With hybrid DFT (HSE06), we obtain for the (110) surface of NbRu5Si4 (P4/mmm) (4.1 Å film) (remark: doubtful: it includes the strain energy of another functional's geometry) a surface energy σ of 2.3 J m-2.

With hybrid DFT (HSE06), we obtain for the (100) surface of ordered Mg$_{0.5}$Cd$_{0.25}$Zn$_{0.25}$O (I$\bar{4}$2m, No. 121) (11.8 Å film) (remark: doubtful: it includes the strain energy of another functional's geometry) a surface energy σ of 2.5 J m-2.